Computed values

P21/c Hf₀.₅Zr₀.₅O₂ with 12.5% of the cations replaced by La, charge-balanced by O vacancies at 3.12% site concentration, epitaxially strained to the (001) plane of the polar phase at 0% biaxial strain, in its own lowest-energy orientation, single Hf₁₄Zr₁₄La₄O₆₂ SQS
functional: r2SCAN
remark: not checked against measurements
tr(ε^S)/3 (static, relative): 20.1
clamped out-of-plane static dielectric constant with the long axis normal to the film and the 2-fold axis in-plane: 17.6
ε∞ (mean): 4.64
minimum principal static dielectric constant (clamped, constant strain): 17.3
second-largest principal static permittivity at constant strain: 21.1
maximum principal value of the clamped static dielectric tensor (constant strain): 21.8

gas-phase dissociative electron attachment e⁻ + ZrMeCl → ZrMe⁻ + Cl
functional: PBE0-D3(BJ)//ωB97X-D3(BJ)
remark: not checked against measurements; a ground state's spin is unsure
0 K thermochemical limit for the reaction: 4.60 eV

the aqueous reaction SiH(OH)(NH2)(SiH3) + H2O → Si(OH)2(NH2)(SiH3) + H2, undissociated molecules at 1 mol/L in pure water, no explicit solvent
functional: PBE0-D3(BJ)/SMD//B3LYP-D4
remark: checked against only a few measurements
reaction Gibbs energy ΔrG at 25 °C: -78.9 kJ mol⁻¹

gaseous IrFCl2, name: dichlorofluoroiridium
functional: PBE0-D3(BJ)//ωB97X-D3(BJ)
remark: not checked against measurements
vertical ionisation energy (VIE): 10.01 eV
vertical electron affinity (VEA): 2.94 eV
AEA: 3.15 eV
anion vertical electron detachment energy (VEDE): 3.39 eV

bare (110)-oriented molybdenum surface, Cl atom (in Cl3Si; bonded to Si, and to Mo of the surface) of the adsorbed product of the step SiCl4 → SiCl3* + Cl*, surface coverage 0.89 nm⁻²
functional: r2SCAN+rVV10
remark: the product may have lower forms
d(Cl–Si): 2.18 Å
Cl–Mo bond length to the surface: 2.63 Å
Δz above the uppermost heavy atom of the adsorbate-free surface: 2.7 Å

amorphous oxide of In and Ga in the atomic ratio 3:1, O atom (neighbours In at 2.13 Å (which has 7 O), In at 2.14 Å (5 O), In at 2.16 Å (6 O), In at 2.32 Å (6 O)), defect-free, melt-quenched sample 1
functional: LAK ΔSCF on r2SCAN geometries
remark: not checked against measurements; a learned potential made the glass
O 1s core-level shift (CLS) from the mean O binding energy in the pristine film: -0.27 eV

cubic Y2O3 [Ia-3], interstitial O, charge +1, spin 1/2, about C1 symmetry, nucleus: Y with 7 O at 2.18 to 2.33 Å, 2.31 Å from the atom with the most spin
functional: r2SCAN on HSE06 geometries
atomic spin population (Voronoi partitioning): -0.006 electrons

gallium- and lutetium-codoped wurtzite AlN, with 16.7% and 16.7% of cation sites occupied, respectively, unstressed single-domain crystal, disorder represented by a single Al₃₂Ga₈Lu₈N₄₈ quasirandom cell
functional: r2SCAN+rVV10
clamped-ion contribution to the piezoelectric constant e33: -0.55 C/m2
ion-relaxation contribution to e33: 2.24 C/m2
frozen-ion elastic constant C33: 414 GPa

3C-SiC, N–vacancy complex (N_C–V_Si), 3C polytype, charge 0, spin 3/2, about C3v symmetry, nucleus: Si with 4 C at 1.88 to 1.89 Å, 4.61 Å from the atom with the most spin, mean of 6 alike
functional: PBEsol on HSE06 geometries
remark: a state with opposed spins is lower; not HSE06's ground state
atomic spin population (Voronoi partitioning): 0.007 electrons

bare Si(100), with buckled dimers (p(2×2)), reaction HfCl3* → HfCl2* + Cl* (further dissociation; following HfCl4 → HfCl3* + Cl*; the grafted Hf is bonded to two Si of the surface), 1.18 nm² cell
functional: RPBE//r2SCAN+rVV10
remark: not checked against measurements
net energy change on reaction, ΔE: -0.13 eV
reaction energy to the product at the most stable site found: -0.33 eV

the reaction CH3* + O* → CH2* + OH* on Ru(10-15)
functional: harmonic transition-state theory on RPBE//rev-vdW-DF2
log10(kf/s⁻¹) at 200 °C, per site at unit coverages: -4.3
log10(kf/s⁻¹) at 300 °C, per site at unit coverages: -1.4
log10(kf/s⁻¹) at 400 °C, per site at unit coverages: 0.7
base-10 logarithm of the per-site reverse rate constant in s⁻¹ at 300 °C and unit coverages: 2.0

Ru(tmm)(CO)3 adsorbed on Al-terminated RuAl(100), tmm: trimethylenemethane
functional: RPBE//rev-vdW-DF2
remark: the same calculation in rev-vdW-DF2 missed its lab check
chemisorption or physisorption energy (negative if bound): -0.26 eV
ΔE_form (ref. Ru(s), CH₄(g), H₂O(g), H₂(g)): 10.55 eV

gaseous WHCl5⁻, doublet, anion of: pentachlorohydridotungsten
functional: ωB97X-D3(BJ)
Hirshfeld atomic charge of W: 0.37 e
Hirshfeld atomic charge of H: -0.09 e
minimum Hirshfeld charge on a single Cl atom: -0.28 e
most positive chlorine Hirshfeld atomic charge: -0.20 e
W Hirshfeld spin population: 0.79
H Hirshfeld spin population: 0.00

the gas-phase reaction GeCl4 + H2O → GeCl3(OH) + HCl
functional: transition-state theory on PBE0-D3(BJ)
remark: not checked against measurements; the barrier from the reactants' complex may be much higher
log10 of the pseudo-first-order rate constant in s⁻¹ at 100 Pa of co-reactant and 200 °C: -6.5
log10 of the pseudo-first-order rate constant in s⁻¹ at 100 Pa of co-reactant and 300 °C: -4.8
log10 of the pseudo-first-order rate constant in s⁻¹ at 100 Pa of co-reactant and 400 °C: -3.6

amorphous 1:1:4 indium-gallium-zinc oxide, Ga atom (bonded to 4 O; 3.41 Å from the defect) at interstitial H (charge -1; as a hydroxyl; nearest metals Ga at 2.5 Å, Zn at 2.7 Å, In at 2.8 Å, Ga at 3.4 Å and Zn at 3.6 Å)
functional: r2SCAN
remark: not checked against measurements; a learned potential made the glass; metals trap two of the electrons, and in HSE06 such forms are almost never as stable as charge +1; includes a lasting rearrangement of the glass; without the cell's charged background, about 0.2 eV higher per unit of positive charge; with the core hole its sign may differ
initial-state Ga 1s core-level binding energy shift relative to the Ga average in the defect-free film: -0.45 eV
initial-state Ga 1s core-level shift (CLS) from the same atom's binding energy in the pristine structure: 0.08 eV

Y₃Al₅O₁₂ garnet, substitutional P on the O site (P_O)
functional: HSE06
d_min(P–O), q = +5: 1.59 Å
off-center displacement of P (charge state +5): 1.67 Å
d_min(P–O), q = +3: 1.60 Å
off-center displacement of P (charge state +3): 0.93 Å
d_min(P–O), q = +1: 1.77 Å
off-center displacement of P (charge state +1): 0.69 Å

an extra Mo atom in organosilicate glass (SiCOH) with CH2 as a quarter of its bridges, charge +1, Fermi level at mid-gap, mean over cells' lowest sites
functional: DD-PBE0 on r2SCAN geometries
remark: not checked against measurements; the glass is a bond-switching model
E_sol vs. isolated Mo atom: -0.98 eV

beta-Si₃N₄, B–vacancy complex (B_Si–V_N), charge +1, spin 1/2, on the N site with 3 Si at a mean 1.73 Å, about Cs symmetry, nucleus: B with 3 N at 1.47 to 1.50 Å, part of the defect, 3.67 Å from the atom with the most spin
functional: HSE06
remark: this charge is never the stable one; in a test radical the isotropic part was over 25% off the all-electron value
smallest-magnitude ¹¹B A-tensor principal component: -0.51 MHz
¹¹B principal hyperfine component A2 (intermediate in magnitude): -0.74 MHz
boron-11 HFC principal value (largest in magnitude): 1.20 MHz
core spin-polarisation contribution to the ¹¹B Fermi contact term: 0.13 MHz

surface reaction CH₃CH(CH₃)NCHCHNH_ads → CH₃CH(CH₃)NCHCHN_ads + H_ads on NiSi(111), Ni/Si termination
functional: harmonic transition-state theory on r2SCAN+rVV10//rev-vdW-DF2
remark: the same calculation in rev-vdW-DF2 missed its lab check on barriers
base-10 logarithm of the per-site reverse rate constant in s⁻¹ at 300 °C and unit coverages: 2.9
log10 of the reaction probability per gas-surface collision at 300 °C: 0.0

bixbyite In2O3 [Ia-3], vacancy of O, charge +2, atom: O with 4 In at 2.06 to 2.43 Å, 2.8 Å from the defect
functional: PBEsol ΔSCF on r2SCAN geometries
remark: such values missed their lab check
O 1s core-electron binding energy shift (ΔCEBE) relative to the pristine lattice: 0.80 eV

reaction Ti(C6H6)2* → Ti(cyclo[CCHCHCHCHCH])(C6H6)* + H* on Si-terminated C54-TiSi2(111) precovered with 15.4 Si per nm², lateral cell area: 1.82 nm²
functional: rev-vdW-DF2
remark: this method missed its lab check on clean surfaces' barriers; the surface itself rearranges; the layer rearranges into a lower form than its reference; the barrier may be too high, as the path starts above the reactants' lowest state; the layer is metastable; the barrier may be too low, as DFT didn't follow the whole path
activation barrier for the back reaction starting from separately adsorbed products: 2.03 eV

[HfCl(OH)₂(H₂O)₄]+ in aqueous media, seven-coordinate pentagonal bipyramid, singlet spin state
functional: B3LYP-D4/C-PCM with no outer waters
Hf–Cl bond distance: 2.525 Å
smallest Hf–O bond length to a hydroxido ligand: 1.986 Å
Hf–OH bond length (max): 2.007 Å
shortest Hf–Ow bond distance: 2.263 Å
Hf–H2O bond length (max): 2.360 Å

clean TiN(100), Cl atom (bonded to Si, and to Ti of the surface; one of 3 alike) of intact adsorbed SiHCl3, surface coverage 0.86 nm⁻²
functional: RPBE ΔSCF on r2SCAN+rVV10 geometries
remark: not checked against measurements; at best metastable, as a reacted form is lower
BE(Cl 2p3/2) + Φ(adsorbate-free surface) − BE(Cl 2p3/2, Cl bonded to Si in SiHCl₃ gas): -4.10 eV

bare (110)-oriented surface of rutile-structured SnO₂, surface O atom (bonded to 3 Sn; 2.6 Å below the surface's top heavy atom; one of 6 alike)
functional: r2SCAN ΔSCF on r2SCAN+rVV10 geometries
remark: its lab check passed, but had no case like this
vacuum-referenced O 1s core-level binding energy calibrated against one experimental peak: 536.42 eV
oxygen 1s core-electron binding energy shift (ΔCEBE) from the same level in the substrate: -0.52 eV
O 1s initial-state shift vs. the substrate line: -0.48 eV
final-state contribution to the O 1s core-level shift relative to the substrate peak: -0.04 eV